Within r2SCAN-D4//PBE0-D3(BJ), the gas-phase reaction Cu(hfac)2 → Cu(hfac)(CF3) + CF3C(O)CHCO (hfac: hexafluoroacetylacetonate) (remark: the same calculation in ωB97M-V missed its lab check on main-group barriers; the saddle lies below the separated products; a bond opens before this saddle, over an unknown barrier) is found to have an enthalpy of activation at 298 K for a single step of 214.7 kJ/mol.
the gas-phase ligand exchange Ni(CH2CHCH2)Cp + Zn(C2H5)2 → Ni(C2H5)Cp + Zn(CH2CHCH2)(C2H5) was studied in r2SCAN-D4//ωB97X-D3(BJ) (remark: not checked against measurements; the saddle lies below the separated products), where its enthalpy of the singlet transition state relative to the separated reactants at 298 K equals -2.4 kJ/mol.
Within ωB97M-V//ωB97X-D3(BJ), the gas-phase ligand exchange Pt(MeCp)(CH3)3 + SiH2Cl2 → PtH(MeCp)(CH3)2 + SiHCl2CH3 (remark: not checked against measurements; part of the path wasn't followed, so the barrier may be higher) is found to have an enthalpy of the singlet transition state relative to the separated reactants at 298 K of 148.3 kJ/mol.
Within r2SCAN-D4//PBE0-D3(BJ), the gas-phase reaction Nb(NEtMe)5 → Nb(NHMe)(NEtMe)4 + C2H4 (remark: not checked against measurements) is found to have a ΔH‡ (298 K), one step of 274.6 kJ/mol.
the gas-phase abstraction SiCl4 + H → SiCl3 + HCl was studied in PW6B95-D3(BJ)//ωB97X-D3(BJ) (remark: the same calculation in ωB97M-V missed its lab check on activation energies), where its activation enthalpy ΔH‡ at 298 K for the doublet pathway from isolated reactants equals 66.7 kJ/mol.
the gas-phase reaction Co(MeCp)(chd) + NH3 → Co(NH2)(chd) + MeCpH (chd: 1,3-cyclohexadiene) was studied in CCSD(T)//PBE0-D3(BJ) (remark: not checked against measurements; the saddle lies below the separated products; a large T1 diagnostic; the products need a change of spin; the barrier from the reactants' complex may be much higher), where its enthalpy of activation at 298 K (one step, relative to separated reactants) equals 215.8 kJ/mol.
the ligand redistribution Ga(CH3)3(g) + SiH2Cl2(g) → Ga(CH3)2Cl(g) + SiH2ClCH3(g) was studied in CCSD(T)//ωB97X-D3(BJ) (remark: not checked against measurements; its basis overbinds saddles with such heavy atoms, so the barrier is probably too low), where its enthalpy of the singlet transition state relative to the separated reactants at 298 K equals 97.5 kJ/mol.
the gas-phase reaction Ag(OMe) → AgH + HCHO was studied in ωB97M(2)//PBE0-D3(BJ) (remark: not checked against measurements), where its ΔH‡ (298 K), one step equals 113.9 kJ/mol.
the gas-phase reaction GaH2(tBu) → GaH3 + Me2C=CH2 was studied in CCSD(T)//PBE0-D3(BJ) (remark: the same calculation in ωB97M-V missed its lab check), where its ΔH‡ (298 K), one step equals 135.1 kJ/mol.
Within PBE0-D3(BJ)//ωB97X-D3(BJ), the gas-phase reaction between CoCl2 and atomic H yielding CoCl and HCl by abstraction (remark: the same calculation in ωB97M-V missed its lab check on activation energies; the saddle lies below the separated products) is found to have a transition-state enthalpy relative to the separated reactants at 298 K for the triplet pathway of -105.6 kJ/mol.
Within PBE0-D3(BJ), the gas-phase reaction Fe(hfac)3 + H2O → Fe(OH)(hfac)2 + Hhfac (hfac: hexafluoroacetylacetonato) (remark: not checked against measurements; the saddle lies below the separated products; a ground state's spin is unsure; the barrier from the reactants' complex may be much higher) is found to have an enthalpy of activation at 298 K (one step, relative to separated reactants) of 67.5 kJ/mol and an Eyring activation entropy of one step at 298 K and 1 bar, with separated reactants as reference of -145 J/(mol K).
the gas-phase reaction MoCp2 + Si(NH2)4 → MoH(NHSi(NH2)3)Cp2 (second reactant: a molecular model of an amino group; surface modeled: silicon nitride) was studied in r2SCAN-D4//ωB97X-D3(BJ) (remark: not checked against measurements), where its enthalpy of the singlet transition state relative to the separated reactants at 298 K equals 41.6 kJ/mol.
the gas-phase reaction MoCl5 + Si(NH2)(OSiH3)3 → Mo(NHSi(OSiH3)3)Cl4 + HCl (second reactant: a molecular model of an amino group on oxide; surface modeled: silicon oxynitride) was studied in PW6B95-D3(BJ)//ωB97X-D3(BJ) (remark: not checked against measurements), where its activation enthalpy ΔH‡ at 298 K for the doublet pathway from isolated reactants equals 0.1 kJ/mol.
the gas-phase reaction Sc(acac)3 → Sc(CH3C(O)CHC(CH2)O)(acac) + Hacac (Hacac: acetylacetone (enol), acac: acetylacetonate) was studied in ωB97M(2)//ωB97M-V (remark: the same calculation in ωB97M-V missed its lab check on main-group barriers; the saddle lies below the separated products), where its enthalpy of activation at 298 K for a single step equals 181.3 kJ/mol.
the gas-phase reaction ScCl3 + H2O → ScCl2(OH) + HCl was studied in PBE0-D3(BJ)//ωB97M-V (remark: not checked against measurements; the saddle lies below the separated products; the reactants first form a complex; a lower saddle may have been missed; the barrier from the reactants' complex may be much higher), where its enthalpy of activation at 298 K (one step, relative to separated reactants) equals -28.0 kJ/mol.
the gas-phase reaction H2O + cyclo[CH2SiH2CH2SiH2] → CH3SiH2CH2SiH2OH (second reactant: a molecular model of a carbosilane ring of two Si; surface modeled: a low-k organosilicate) was studied in ωB97M-V//ωB97X-D3(BJ) (remark: not checked against measurements), where its enthalpy of the singlet transition state relative to the separated reactants at 298 K equals 125.8 kJ/mol.